Be-doped polar orthorhombic HfO2 (Pca2₁) with Be on 9.38% of cation sites and charge-compensating vacancies on 4.69% of O sites, stress-free, one quasi-random Hf29Be3O61 cell
functional: LDA
remark: not checked against measurements; the polar phase is strongly distorted; a more distorted form of the stress-free polar phase is lower
mean optical permittivity: 4.91

La,Sc-codoped t-HfO2 (P42/nmc) with 6.25% La and 6.25% Sc on the cation sublattice and 3.12% of O sites vacant for charge compensation, stress-free, one quasi-random Hf28La2Sc2O62 cell
functional: LDA
remark: not checked against measurements; the tetragonal cell is distorted, and is tetragonal only on average
mean optical permittivity: 5.14